Calculated properties

r²SCAN run on MgO (space group Fm-3m), N on O's site next to interstitial H, charge 0, C3v symmetry finished: H-N bond distance at the defect site = 1.010 Å, H···O distance from the defect H atom to the nearest acceptor it points toward = 2.226 Å, total magnetic moment (spin contribution) = 0 Bohr magnetons
r²SCAN run on alpha-GaN, H_i-Sc_Ga, charge +1, Cs symmetry finished: H-N bond distance at the defect site = 1.023 Å, H···N distance from the defect H atom to the nearest acceptor it points toward = 2.229 Å, total magnetic moment (spin contribution) = 0 Bohr magnetons
HSE06 at r²SCAN's lattice run on wurtzite AlN (space group P63mc), B on Al's site next to interstitial H, charge +1, Cs symmetry finished: H-N bond distance at the defect site = 1.009 Å, H···N distance from the defect H atom to the nearest acceptor it points toward = 2.346 Å, interatomic distance d_B–N from the defect B, averaged over 3 adjacent N atoms = 1.524 Å